Q: What does DFT-PBE give for a mercury dopant on an aluminum site (HgAl) in ordered Al₀.₅In₀.₅GaO₃ (space group R3, No. 146) (1 in 4)?
A: The total spin magnetic moment of the cell is 0.999 μ_B and the maximum site-projected spin moment is 0.176 μ_B.